First-principles data

Compound & Space group & Theory & ΔEf [eV per atom] \\
\hline
EuScF₆ & Fm-3m & DFT-r2SCAN & -4.06 \\
PbCu₅O₆ & Imma & DFT-r2SCAN & -0.83 \\
Sr₄Ni₃O₉ & Imm2 & DFT-r2SCAN & -2.09 \\
Cs₂Ba₃SnCl₄ & Immm & HSEsol & -1.85 \\
GdBeB & P-6m2 & DFT-r2SCAN & -0.19 \\
AlPaO4 & I41/amd & DFT-r2SCAN & -3.61 \\
melilite-type Sr₂MgGe₂O₇ & - & DFT-r2SCAN & -2.61 \\
Cs₂Ti₃Te₆ & P-31m & DFT-r2SCAN & -1.00 \\
Li2RhGa & F-43m & DFT-PBE & -0.48 \\
BiGaO3 & R3c & r2SCANh & -1.64 \\
PbMo₆S₈ & R-3 & DFT-PBE & -0.69 \\
Li5BiS4 & R-3m & r2SCAN+D4 & -1.24 \\